{"compound": "Y4Co4Ga", "space_group": "C2/m", "method": "r²SCAN + spin-orbit coupling", "spin magnetisation [T]": 0.22}